DFT results

AgMg3GaTe5 (P21) / r2SCAN+rVV10 / magnetic moment: 0.0 μB/atom
Ti₂Fe₄AlSb (No. 123) / HSE06 hybrid DFT / computed E_gap: 1.8 eV
Sr2LaMoO5N (Cmc21), O on N's site / the study of a defect (r2SCAN, against HSE06's band edges) / formation energy of the defect with the Fermi level at mid-gap, under growth conditions that favour it: 0.31 eV
galenobismutite (PbBi₂S₄), neutral Bi-site vacancy (V(Bi)), under bismuth-rich conditions / r2SCAN+rVV10 / E_f: 3.0 eV